Computed values

When a (100)-oriented surface of CaIrNiP2 [I-4m2] (film 9.9 angstroms in thickness) is calculated with r²SCAN+rVV10, the E_vac − EF is 4.0 eV.
When a (001)-oriented surface of Ru4Ni [Immm] (film 13.1 angstroms in thickness) is calculated with r²SCAN+rVV10, the E_vac − EF is 4.6 eV.
We ran DFT (LDA) on a (001)-oriented surface of ScPdP [Pnma] (film 11.2 angstroms in thickness) and found that its E_vac − EF is 3.0 eV.
When a (100)-oriented surface of V2In [I4/mmm] (film 4.7 angstroms in thickness) is calculated with DFT-HSE06, the E_vac − EF is 3.5 eV.
We ran DFT-HSE06 on the (10-11) surface of Zr5C4 [R-3m] (11.5 Å film) and found that its E_vac − EF is 3.2 eV.
We ran DFT-PBEsol on the (110) surface of Sb3Te2Se2 [C2/m] (12.2 Å film) and found that its E_vac − EF is 4.4 eV.
We ran DFT-PBEsol on a (110)-oriented surface of AuSn [P4/mmm] (film 14.6 angstroms in thickness) and found that its E_vac − EF is 4.3 eV.
When a (110)-oriented surface of Sc5Ru4In [P4/mmm] (film 6.8 angstroms in thickness) is calculated with DFT (LDA), the E_vac − EF is 4.0 eV.
We ran DFT-r2SCAN on a (10-10)-oriented surface of CaAg2In [P6_3/mmc] (film 8.2 angstroms in thickness) and found that its E_vac − EF is 3.4 eV.
We ran DFT-HSE06 on a (101)-oriented surface of Sc5Ru4Ga [P4/mmm] (film 9.4 angstroms in thickness) and found that its E_vac − EF is 3.6 eV.
We ran DFT-PBEsol on a (001)-oriented surface of Hf2IrPd [C2/m] (film 6.6 angstroms in thickness) and found that its E_vac − EF is 4.5 eV.
When a nanosheet of WMo3ReS10 [Cm] (N = 2 layers) is calculated with BEEF-vdW, the E_vac − EF is 4.5 eV.
We ran DFT-r2SCAN on a (10-10)-oriented surface of La3Rh2CuIn3 [P-62m] (film 13.0 angstroms in thickness) and found that its E_vac − EF is 2.6 eV.
When a (110)-oriented surface of ZrCu2Ga [Fm-3m] (film 4.3 angstroms in thickness) is calculated with rev-vdW-DF2, the E_vac − EF is 4.5 eV.
When the (010) surface of HfZr2N [Immm] (10.9 Å film) is calculated with DFT-PBEsol, the E_vac − EF is 3.5 eV.
We ran DFT-PBEsol on Se substituting for Br in a sheet of Sc2O2ClBr (1 in 4) (remark: doubtful) and found that its E_vac − EF is 6.7 eV.
We ran DFT-HSE06 on a (10-10)-oriented surface of Ti5In [P-62m] (film 8.7 angstroms in thickness) and found that its E_vac − EF is 3.0 eV.
When the (101) surface of SrLa3Zn2 [P4/mmm] (10.9 Å film) is calculated with HSEsol, the E_vac − EF is 3.0 eV.
When a film with its surfaces parallel to the (110) planes of FeCo5Al4 (thickness ≈ 8 Å, Ga substituted for the outermost Al) is calculated with vdW-DF2, the E_vac − EF is 5.1 eV.
We ran rev-vdW-DF2 on the (110) surface of CaMg2Ir [Cmcm] (11.7 Å film) and found that its E_vac − EF is 3.7 eV.
When a (11-20)-oriented surface of RhNi2Te6 [P-31m] (film 10.1 angstroms in thickness) is calculated with DFT-HSE06, the E_vac − EF is 4.9 eV.
When a (110)-oriented surface of Sr2MgAu [P4/mmm] (film 8.1 angstroms in thickness) is calculated with TASK, the E_vac − EF is 1.8 eV.
We ran DFT-PBEsol on a film with its surfaces parallel to the (101) planes of Zr2TiZn3 (around 12 Å thick, {310} surface in the parent cubic setting, substitutional Mg on the outermost Zn sites) and found that its E_vac − EF is 3.4 eV.
When a (110)-oriented surface of MgMnRhPt [F-43m] (film 8.6 angstroms in thickness) is calculated with DFT-PBEsol, the E_vac − EF is 4.5 eV.
We ran r²SCAN+SOC on a (110)-oriented surface of HfZr3CN3 [P4mm] (film 4.6 angstroms in thickness) and found that its E_vac − EF is 2.4 eV.
When a (101)-oriented surface of L10 VPt (film 15.4 angstroms in thickness) is calculated with r²SCAN+D3(BJ)-ATM, the E_vac − EF is 5.1 eV.
We ran r²SCAN+SOC on a (110)-oriented surface of Ca3AgIn2 [P4/mmm] (film 13.1 angstroms in thickness) and found that its E_vac − EF is 3.2 eV.
When a neutral Hf vacancy in a sheet of HfPtSe2Te2 (36-atom supercell) is calculated with DFT (LDA) (remark: doubtful), the E_vac − EF is 5.3 eV.
When a sheet of TiSTe [P2/m] (2 layers) is calculated with rVV10, the E_vac − EF is 5.2 eV.
When a sheet of Sn2Se3 [R-3m] (1 layer) is calculated with DFT (LDA), the E_vac − EF is 5.3 eV.
When the (100) surface of MnNi2Cu [I4/mmm] (7.2 Å film) is calculated with DFT-HSE06, the E_vac − EF is 4.2 eV.
When a (001) film of Ni5GeAs2 (about 11 Å thick (on the ordered crystal's own axes), with P for the outermost As) is calculated with DFT (LDA), the E_vac − EF is 5.4 eV.